Computed values

TM predicts that half-Heusler MnCoTe has a total magnetic moment per atom of 1.33 Bohr magnetons per atom.

DFT-LDA predicts that TaRuCoMg (F-43m) (on the lattice of TaRuCoZn) has a total magnetic moment per atom of 0.00 Bohr magnetons per atom.